Computed values

Q: What does r²SCAN molecular dynamics give for the recoil ejection of HfCl from the surface of Cl-substituted a-HfO$_2$ that started with 6.7 OH per nm², with 6.7 Cl per nm² replacing OH (collective outward surface-normal recoil of 15.38 eV on HfCl with its co-shared ligands, 3 Hf-O, 3 Hf-Cl and 1 Cl-Hf substrate bonds, Hf 3.66 Å below the highest atom, 1.19 nm² cell, 0 K, one trajectory, ejecta = kicked atoms and ligands that came along, less those that separated) (remark: may be off, as the trajectory didn't conserve energy well; a learned potential made the glass)?
A: The greatest force pulling the departing fragment back is 7.57 eV/Å and the rise of the departing fragment at the peak restoring force is 0.81 Å.